First-principles data

the study of a defect (r²SCAN, against HSE06's band edges) gives the $\mathrm{Sb_{Te}}$ defect in CuZn$_{2}$GaTe$_{4}$ (I-42m, tetragonal) a ΔE$_{f}$ of the defect at midgap under optimal growth conditions for its formation of 0.51 eV.